NH2 adsorbed on bare Ru(0001), coverage 0.99 per nm², intact | rev-vdW-DF2 | shortest N-Ru bond length between adsorbate and surface 2.11 Å